First-principles data

compound  symmetry  system  functional  remark  defect formation enthalpy ΔHf [eV]
Ge7Si5  R3  neutral Si vacancy (site 5 of 5), 24-atom cell, Ge-rich  DFT (r2SCAN)  -  3.01
tetragonal Al3Sn  I4/mmm, no. 139  neutral Sn-site vacancy (V_Sn), 32-atom supercell, Al-rich conditions  DFT (r2SCAN)  doubtful  0.40
BaPbSO6  F-43m  neutral S vacancy, 36-atom cell, from the pure elements  r²SCAN+rVV10  doubtful: it includes the strain energy of another functional's geometry  7.04
trigonal TaNbCN  P3m1, no. 156  neutral Ta-on-Nb antisite defect (Ta_Nb), 36-atom cell, chemical potentials of the pure elements  DFT (PBEsol)  -  -0.03
Ge3Si7  Cm  neutral Ge interstitial, 30-atom cell, Si-rich  DFT (LDA)  -  3.47
rock-salt TaC  Fm-3m  neutral C vacancy, 32-atom cell, Ta-rich  DFT (r2SCAN)  -  -0.62
tungstenite (tungsten disulfide)  P63/mmc, no. 194  neutral O in an interstitial position (O_i), 24-atom supercell, S-rich conditions  DFT (PBE)  doubtful: it includes the strain energy of another functional's geometry  0.37
tetragonal ordered Hf0.5Zr0.5N  I41/amd, no. 141  neutral Zr-on-Hf antisite defect (Zr_Hf), 32-atom cell, chemical potentials of the pure elements  DFT (PBEsol)  doubtful  0.01
rhombohedral InGa2AlO6  R3, no. 146  neutral In-site vacancy (V_In), 40-atom cell, chemical potentials of the pure elements  PBE+D3(BJ)  doubtful: it includes the strain energy of another functional's geometry  7.85
tetragonal Fe2Co3  I4/mmm, no. 139  neutral Co-site vacancy (V_Co) (14-fold site), 25-atom supercell, Fe-rich conditions  MACE-MPA-0 (machine-learned potential)  -  1.49
orthorhombic WTi2VO8  Cmm2, no. 35  neutral O-site vacancy (v_O) (site 1 of 4), 24-atom cell, chemical potentials of the pure elements  DFT (PBE)  -  4.76
rhombohedral MoW2N3  R32, no. 155  neutral Mo-site vacancy (V_Mo), 24-atom cell, chemical potentials of the pure elements  PET-MAD-S 1.6 (machine-learned potential)  -  -1.94
orthorhombic ordered Si0.5Ge0.375Sn0.125  Pmm2, no. 25  neutral Si-site vacancy (V_Si) (site 3 of 4), 32-atom cell, chemical potentials of the pure elements  LAK  doubtful: it includes the strain energy of another functional's geometry  3.07
In5AlN6  P3m1  neutral Al interstitial, 36-atom cell, from the pure elements  DFT (r2SCAN)  doubtful: it includes the strain energy of another functional's geometry  2.93
orthorhombic HfZrTi2N4  Pmmm, no. 47  neutral Hf-site vacancy (V_Hf), 32-atom cell, chemical potentials of the pure elements  DFT (r2SCAN)  -  3.45
orthorhombic Ga2Al2P3As  Pmm2, no. 25  neutral Ga-on-Al antisite defect (Ga_Al), 32-atom cell, chemical potentials of the pure elements  PBE+D3(BJ)  doubtful: it includes the strain energy of another functional's geometry  0.34